Simulation summary

Calculations on MgBe<sub>2</sub>N<sub>2</sub> (space group No. 164) with r2SCAN yield a shear modulus of 182 GPa and a Young's modulus of 418 GPa.